| Formula | Symmetry | Theory | Theoretical band gap [eV] |
|---|---|---|---|
| TiW$_{7}$ | P4/mmm | MS-PBEl | 0.00 |
| HNiS$_{2}$ | Pmn2$_{1}$ | BEEF-vdW | 0.00 |
| TiNb$_{3}$Ga$_{4}$ | Pmm2 | DFT (LDA) | 0.00 |
| Ni3ZnAl2 | P4/mmm | DFT-HSE06 | 0.00 |